DFT results

- product complex of the gas-phase ligand exchange Cu(hfac)(vtms) + AlH3 → CuH(vtms) + AlH2(hfac), singlet; hfac: hexafluoroacetylacetonate, vtms: vinyltrimethylsilane, SiC5H12: PBE0-D3(BJ)//ωB97X-D3(BJ) (remark: not checked against measurements) enthalpy relative to the separated reactants at 298 K -190.6 kJ/mol
- clean (111) surface of copper, full inhibitor layer of butanethiol (bound by BuSH → C4H9S* + ½ H2), 1.48 nm² slab cell, inhibitor loading 6.1 molecules/nm²: r2SCAN+rVV10 maximum opening diameter after the weakest-bound molecule is lost 2.2 Å, covered area fraction (van der Waals spheres) 0.97, maximum opening diameter 0.4 Å, mean h_top of the molecules, measured from the surface 7.9 Å
- fluorine interstitial in low-density a-InGaZnO₄ with a density of 4.75 g cm⁻³, fluoride site at q = -1, bond lengths F–Ga 2.06 Å and F–In 2.18 Å, E_F at the CBM, referenced to ½F₂: HISS (remark: a learned potential made the glass; not checked against measurements; one site in one model) E_f (q = -1) -3.85 eV
- gas-phase reaction [V(nPr)4]2 → 2 V(nPr)4: ωB97M-V//PBE0-D3(BJ) (remark: not checked against measurements; spin-contaminated; a ground state's spin is unsure; the dimer is a loose pair) 298 K dissociation enthalpy 26.4 kJ/mol, reaction Gibbs free energy at 298 K and 1 bar -35 kJ/mol, reaction Gibbs free energy at 500 K and 1 bar -81 kJ/mol, reaction Gibbs free energy at 700 K and 1 bar -126 kJ/mol